Crystal  Symmetry  Functional  Average of the 6 shortest interatomic distances from the W site [Å]
HfWS2Se2  C2/m  r2SCAN+rVV10  2.523
WSn3S5Se3  Pm  rVV10  2.534